First-principles data

We ran PET-OMAD-S (machine-learned potential) on Ti4CN (I-4m2, tetragonal) and found that its energy of formation is -1.09 eV per atom.